First-principles data

Hf-Mn compound Hf<sub>4</sub>Mn [I4/m] / r²SCAN / length of lattice vector a: 7.805 angstrom / lattice parameter c: 3.231 angstrom